Calculated properties

Within r2SCAN, a Zn atom (with a share of the trapped electrons; neighbours O at 2.01, 2.20 and 2.27 Å; nearest metal Zn at 2.49 Å; 2.59 Å from the defect) at interstitial H (charge -1; as a hydroxyl; nearest metals Zn at 2.5 Å, Ga at 2.6 Å, Zn at 2.6 Å, Zn at 2.6 Å and Zn at 2.6 Å) in amorphous Ga-Zn oxide (Ga:Zn = 1:1) (remark: a learned potential made the glass; it may ionize in a larger cell; metals trap two of the electrons, and in HSE06 such forms are almost never as stable as charge +1; includes a lasting rearrangement of the glass) is found to have a gain ΔNs in sphere-integrated s-state occupation, referenced to the same atom in the defect-free system of 0.10.
Within HISS, the vacancy–C complex (V_Si–C_Si) in zinc-blende Si0.5Ge0.5 (space group #216) (ordered alloy, total magnetic moment 0 μB for q = 0 and 1 μB for q = -1) (remark: the same atoms are lower as another defect; the spin is unsure; from an extrapolated curve; such barriers missed their lab check, and real ones can be far lower) is found to have a classical thermal barrier for electron capture from the 1D configuration-coordinate model, starting charge state 0 of 0.98 eV.
Within optB88-vdW//rev-vdW-DF2, CH3CH2CH2* → CH3CHCH2* + H* on Ir(211) (remark: not checked against measurements) is found to have a reaction energy for separately adsorbed reactants and products of -0.71 eV.
wurtzite GaN with Be on 12.5% of the cation sites and Si on 12.5% of the cation sites (stress-free, one quasi-random Ga36Be6Si6N48 cell) was studied in PBEsol (remark: the same calculation in r2SCAN+rVV10 missed its lab check), where its εxx^∞ (x ⊥ c) equals 5.58 and its electronic dielectric constant along [0001] equals 5.80.
the gas-phase reaction Si(nPr)Cl3 + NH3 → Si(nPr)Cl2(NH2) + HCl was studied in r²SCAN-D4//PBE0-D3(BJ) (remark: not checked against measurements; the barrier from the reactants' complex may be much higher), where its Δ‡H (one step, 298 K, from separated reactants) equals 47.5 kJ mol⁻¹.
A Zn atom (neighbours O at 1.94, 2.04, 2.16 and 2.21 Å; H at 1.66 Å; nearest metal Zn at 2.90 Å; 1.66 Å from the defect) at interstitial H (charge -1; as H on metal; nearest metals Zn at 1.7 Å, In at 2.0 Å, Ga at 2.9 Å, Zn at 2.9 Å and Zn at 3.2 Å) in amorphous In-Ga-Zn-O (In:Ga:Zn = 3:1:2) was studied in HSE06 on r²SCAN geometries (remark: such values missed their lab check; a learned potential made the glass; usually not the lowest form at this charge), where its C_Q(⁶⁷Zn) equals -25.3 MHz and its EFG tensor asymmetry equals 0.31.
Interstitial Re (Re_i) in tetragonal AlRe2 (space group #139) was studied in RPBE + dilute-defect thermodynamics (remark: not checked against measurements; a host atom left its site as it relaxed; may not be converged with the cell's size), where its effective energy of formation of the defect at low temperature, stoichiometric crystal equals 7.56 eV.
the gas-phase ion-pair formation e⁻ + WO2(OMe) → WO(OMe)⁺ + O⁻ + e⁻ was studied in PBE0-D3(BJ)//ωB97X-D3(BJ) (remark: not checked against measurements; a ground state's spin is unsure), where its thermochemical threshold Eth(0 K) equals 13.43 eV.
Within ωB97M-V//ωB97X-D3(BJ), gaseous RhCp(CO) (name: carbonyl(cyclopentadienyl)rhodium) (remark: a ground state's spin is unsure) is found to have a Rh 4d weight in the hole orbital created by vertical ionization of 49 %, a C 2p weight in the hole orbital created by vertical ionization of 45 %, an O 2p weight in the hole orbital created by vertical ionization of 4 % and a √⟨r²⟩ of the orbital emptied upon vertical ionization of 1.9 Å.
B at the Mo(110)/TiN(001) coincidence interface (0.84 nm² of interface per solute atom, surface cell ratio 12:10, relative rotation 26.2°, residual TiN strain -1.9% / -4.1%) was studied in PBEsol (remark: not checked against measurements; an idealized interface, with no sites tried inside the TiN), where its segregation energy at the most stable site, relative to an interstitial site in bulk Mo (negative = favorable segregation) equals -4.05 eV.
Within ωB97M-V/C-PCM//B3LYP-D4, the aqueous cleavage of the Ge-Si bond of GeHF2-SiH3 (a cluster model of SiGe) by OH⁻ (3 further explicit waters, etchant at 1 mol/L, associative path) (remark: this method missed its lab check; rough, as its top isn't a saddle; ωB97M-V's barriers for Ge and SiGe are far above those from measured etch rates) is found to have an activation free energy at 25 °C (largest rise from the reactants or any earlier minimum) of 125.4 kJ mol⁻¹ and a log10 of the per-bond transition state theory rate in s⁻¹ at 25 °C in 1 M etchant of -9.2.
Within rev-vdW-DF2//r²SCAN+rVV10, the reaction GeH2(g) → GeH2* (addition to dangling bonds; the Ge atom bridges the two sites) at the two atoms of one dimer (bare Ge and bare Ge) on otherwise H-terminated Ge(001)-(2×1) (2.56 nm² supercell) (remark: not checked against measurements) is found to have a reaction energy from separated reactants to product of -2.15 eV.
An N atom (bonded to 2 C) of intact adsorbed 1,2,4-triazole on half-monolayer (2×1) phase of O in triply coordinated sites on Mo(110) (0.89 nm⁻² coverage) was studied in r²SCAN ΔSCF on r²SCAN+rVV10 geometries (remark: not checked against measurements), where its core-level N 1s binding-energy shift (relative to N bonded to 2 C in gaseous triazole, after adding the adsorbate-free surface's work function) equals -0.80 eV, its initial-state part of the N 1s shift (relative to N bonded to 2 C in gaseous triazole, after adding the adsorbate-free surface's work function) equals 1.41 eV and its final-state (screening) part of the N 1s shift (relative to N bonded to 2 C in gaseous triazole, after adding the adsorbate-free surface's work function) equals -2.21 eV.
The reaction Ni(NH3)* + 2 Cl* → Ni vacancy + NiCl2(NH3)(g) at a top Ni atom (originally bonded to 5 Cl) on NiCl2(10-14) (1.44 nm² cell) was studied in RPBE//r²SCAN+rVV10 (remark: not checked against measurements), where its desorption energy (E_des) of the etch product equals 1.25 eV.
interstitial H in amorphous In-Ga-Zn oxide (In:Ga:Zn = 1:2:1) (171-atom sample no. 1) was studied in r²SCAN + transition-state theory (remark: a learned potential made the glass; the activation energy is too high, to judge by measurements), where its Ea(D) of the defect (q = +1, 100–400 °C) equals 1.35 eV and its log10 of the diffusion prefactor in cm²/s (charge +1, 100 to 400 °C) equals -0.8.
A surface Ru atom (bonded to 6 Al and 4 Ru, and to Cl of the adsorbate; 0.1 Å above the adsorbate-free surface's top heavy atom) beside intact adsorbed SiH3Cl on bare RuAl(110) (coverage 1.00 per nm²) was studied in r²SCAN ΔSCF on r²SCAN+rVV10 geometries (remark: its lab check passed, but had no case like this; at best metastable, as a reacted form is lower), where its Ru 3d5/2 binding energy shift relative to the substrate peak equals 0.05 eV, its initial-state contribution to the Ru 3d5/2 core-level shift relative to the substrate peak equals 0.18 eV and its final-state term of ΔEB(Ru 3d5/2) relative to the substrate peak equals -0.13 eV.